Simulation summary

Crystal, Space group, System, Theory, Remark, Specific surface energy [J/m^2]
(As2)(As4S4), "P-4m2, #115", (110) face, r2SCAN+rVV10, -, 0.10
YGaAlSi (170), "Cmcm, #63", -, DFT (r2SCAN), -, 0.81
K2TlAsTe3 (201), "P213, #198", -, r2SCAN+rVV10, -, 0.32
HgAl2SiAs4 (103), "I-42m, #121", -, DFT (r2SCAN), -, 0.77
Pb2FeOsO6, I4mm, (101) surface, DFT (r2SCAN), -, 0.84
Rb5Cu5O8(O2)2, C2/m, (10-1) surface, r2SCAN+U, -, 0.19
NaGaGeSe4, I-4, (112) surface, r2SCAN+rVV10, -, 0.50
YWN3, R3c, (10-10) surface, DFT (r2SCAN), -, 1.64
MgAl2SiP4 (110), "I-4, #82", -, r2SCAN+rVV10, -, 1.24
thiospinel CoRh2S4 (100), -, -, r2SCAN+rVV10, may be polar, 1.17
MnCoSi3 (110), "Pbcn, #60", no spin, DFT (r2SCAN), may be polar, 2.03
gamma-S, P2/c, (010) surface, r2SCAN+rVV10, -, 0.13
chalcopyrite MgGeSb2 (100), -, -, DFT (r2SCAN), -, 0.55
CdTeSe (100), "P213, #198", -, DFT (r2SCAN), -, 0.22
Nb12SnGe3 (10-11), "R-3c, #167", -, DFT (r2SCAN), -, 2.06
InGa2S3 (110), "Pnnm, #58", -, r2SCAN+rVV10, -, 0.54
Ba2C3, I-43d, (310) surface, DFT (r2SCAN), -, 0.54
TaAlSi, Cmcm, (111) surface, DFT (r2SCAN), -, 1.74
Se2S (010), "C2, #5", -, r2SCAN+rVV10, may be polar, 0.22
WO3 (10-1), "P2, #3", -, DFT (r2SCAN), perhaps lowered by a distortion, 0.58
Tl5SrTiTaSe8 (100), "P2, #3", -, r2SCAN+rVV10, -, 0.32
Mg3V2O8 (130), "Cmce, #64", -, DFT (r2SCAN), -, 0.94
Ag2GeTe3 (010), "Cc, #9", -, r2SCAN+rVV10, -, 0.39
PbBiAsS (11-20), "R3m, #160", -, r2SCAN+rVV10, -, 0.67